First-principles data

DFT-PBEsol predicts that Mo4Ta2C3 [C2/m] has a density of states within about 0.2 eV of the Fermi level of 0.437 states/eV per atom.
HISS+SOC gives PdIrLa [Imma] a density of states within about 0.2 eV of the Fermi level of 0.415 states/eV per atom.
DFT-PBEsol gives Ni2Nb3Si3Ge [Cm] a density of states within about 0.2 eV of the Fermi level of 0.510 states/eV per atom.
optB88-vdW+SOC predicts that GaPtNiRu [F-43m] (constrained to the RuNiPtAl lattice) has a density of states within about 0.2 eV of the Fermi level of 1.414 states/eV per atom and a largest spin moment on one atom of 0.001 μB.